Simulation summary

* Rb2LiAlF6 (space group R-3m): BSE on r2SCAN X-ray linear dichroism (XLD) at the lithium K edge 5.5 Mb, E_CBM − E_peak for the first Li K-edge XANES peak (BSE) 1.3 eV
* lithium tetrahydridoborate (space group I-4): BSE on r2SCAN X-ray linear dichroism (XLD) at the lithium K edge 7.6 Mb, E_CBM − E_peak for the first Li K-edge XANES peak (BSE) 2.1 eV